Calculated properties

crystal	symmetry	case	functional	result
Pb3Zn2SeTe4	C2/m, #12	+1.6% uniaxial strain along [100], other dimensions held	PET-MAD-S 1.6 (machine-learned potential)	total energy per atom referenced to zero strain 0.662 meV per atom; σ (uniaxial, tension positive) 0.401 GPa
Ba3SrNb2O9	P6_3/mmc, #194	-1.5% biaxial strain in the (0001) plane	DFT-PBE	total energy per atom referenced to zero strain 4.291 meV per atom; average in-plane stress (σ_xx + σ_yy)/2 (tensile > 0) -2.611 GPa